Simulation summary

Task: estimate the GFN1-xTB (tight binding) result for Se4WZr (P2/m) (remark: doubtful: it relaxed to a cell whose proportions differ from the given one's by over 8%; without LO-TO splitting).
Answer: highest phonon wavenumber at q = 0 (without LO–TO splitting) 258 cm-1

Task: estimate the DFT (PBE) result for Ba2O6ScTa (Pmm2) (remark: without LO-TO splitting).
Answer: highest phonon wavenumber at q = 0 (without LO–TO splitting) 723 cm-1